Computed values

According to PBE0-D3(BJ)//ωB97X-D3(BJ), the gas-phase DEA reaction SBr2 + e⁻ → SBr + Br⁻ (remark: not checked against measurements) has a thermodynamic threshold energy at 0 K of -1.16 eV.

At the r2SCAN-D4//ωB97X-D3(BJ) level, the gas-phase dissociative electron attachment e⁻ + GeF4(NMe3) → GeF3(NMe3)⁻ (as loosely held pieces) + F (remark: not checked against measurements) shows a thermodynamic threshold energy at 0 K of 2.31 eV.